First-principles data

PBEsol run on Al4 Cu1 O8 Sn1 in #12 finished: ρ_calc = 4.832 g/cm3, ⟨dNN⟩ = 1.880 Å, cell parameter a = 10.03 Å, length of lattice vector b = 6.026 Å, lattice parameter c = 5.627 Å, conventional unit-cell parameter β = 122.3 °
PET-MAD-S 1.6 (machine-learned potential) run on Bi1 Br6 Li1 in #148 finished: formation enthalpy = -0.79 eV/atom